Computed values

| Crystal | Space group | Case | Method | Result |
|---|---|---|---|---|
| Sr2H3I | P-3m1 | (10-11) surface, ending in half a plane of H over H and Sr2I | DFT (r2SCAN) | outer atoms move out from slab middle (H) -0.55 Å |
| Ba2BiAlS5 | Cmc2_1 | (0 1 0) facet, top layer S, then S | r²SCAN+rVV10 | outer atoms move out from slab middle (S) -0.11 Å |
| PrCuPb | P6_3/mmc | (10-10) facet, top layer half a layer of Pr, then CuPb | DFT (r2SCAN) | outer atoms move out from slab middle (Pr) -0.33 Å |
| Ta3Nb5 | P4/mmm | (100) surface, ending in half a plane of Ta2Nb2 over TaNb3 | DFT (r2SCAN) | outer atoms move out from slab middle (Ta) -0.31 Å; outer atoms move out from slab middle (Nb) -0.25 Å |
| CuC2NH2Br | P-1 | (01-1) surface, ending in H over Br | r²SCAN+rVV10 | outer atoms move out from slab middle (H) 0.03 Å |
| NiFe5O8 | R-3m | (0001) facet, top layer half a layer of Ni, then Fe | DFT (r2SCAN) | outer atoms move out from slab middle (Ni) -0.18 Å |
| In3AlSb4 | I-42m | (1 0 1) facet, top layer half a layer of In, then Sb | r²SCAN+rVV10 | outer atoms move out from slab middle (In) -0.86 Å |
| MgB | R-3m | (10-11) facet, top layer Mg, then B | DFT (r2SCAN) | outer atoms move out from slab middle (Mg) 0.85 Å |
| AgInTeSe | Cc | (0 1 0) facet, top layer Ag, then InTeSe | r²SCAN+rVV10 | outer atoms move out from slab middle (Ag) -0.83 Å |
| SmCrB4 | Pbam | (010) surface, ending in 2 B over Sm | DFT (r2SCAN) | outer atoms move out from slab middle (B) -0.15 Å |
| GaRhF6 | R-3 | (10-11) facet, top layer half a layer of Ga, then F | DFT (r2SCAN) | outer atoms move out from slab middle (Ga) -0.51 Å |
| CaLa5In3 | P-62m | (10-11) facet, top layer half a layer of LaIn, then La and La | DFT (r2SCAN) | outer atoms move out from slab middle (In) -0.44 Å; outer atoms move out from slab middle (La) -0.23 Å |
| ZnIn2SnP4 | I-42m | (1 0 1) facet, top layer half a layer of Zn, then P | DFT (r2SCAN) | outer atoms move out from slab middle (Zn) -0.93 Å |
| BaZr4(PO4)6 | R-3 | (10-14) facet, top layer O, then Zr2O2 | DFT (r2SCAN) | outer atoms move out from slab middle (O) 0.08 Å |
| Ba2Ca3Mg2 | Cmmm | (0 0 1) facet, top layer half a layer of CaMg2, then Ba2Ca2 | DFT (r2SCAN) | outer atoms move out from slab middle (Ca) -0.02 Å; outer atoms move out from slab middle (Mg) 0.01 Å |
| ThSiTe | I4/mmm | (1 1 6) facet, top layer Te, then Th | r²SCAN+rVV10 | outer atoms move out from slab middle (Te) 0.05 Å |
| C4H20MnN4O18V6 | P-1 | (01-1) surface, ending in H (out of O2H2) over half a plane of H, COH (out of C2OH2), half a plane of H, 2 N, CH (out of C2OH2), half a plane of H, VO2, H, O2H (out of O2H2) and O | r²SCAN+U+rVV10 | outer atoms move out from slab middle (H) -0.01 Å |
| C8H10K2N2Zn | C2/c | (1 0 0) facet, top layer half a layer of K, then H | r²SCAN+rVV10 | outer atoms move out from slab middle (K) -1.42 Å |
| Mg3Sn2O7 | Cmc2_1 | (1 0 0) facet, top layer O, then Mg | DFT (r2SCAN) | outer atoms move out from slab middle (O) -0.07 Å |
| SrTaF7 | P2_1/m | (1 0 -1) facet, top layer F, then 2 F, F, Ta, Sr and 2 F | DFT (r2SCAN) | outer atoms move out from slab middle (F) -0.01 Å |
| Mg4MnO5 | C2/m | (2 0 1) facet, top layer half a layer of Mn, then O | r²SCAN+U | outer atoms move out from slab middle (Mn) 0.02 Å |
| Heusler Cu2TiIn | - | (1 1 0) facet, top layer Cu2TiIn, then Cu2TiIn | DFT (r2SCAN) | outer atoms move out from slab middle (Cu) -0.04 Å; outer atoms move out from slab middle (Ti) -0.11 Å; outer atoms move out from slab middle (In) 0.24 Å |
| green phase Y-211 | - | (0 0 1) facet, top layer Cu, then 2 O | DFT (r2SCAN) | outer atoms move out from slab middle (Cu) 0.42 Å |
| Pd2RhTe4 | C2/m | (20-1) surface, ending in Te over Pd | DFT (r2SCAN) | outer atoms move out from slab middle (Te) -0.03 Å |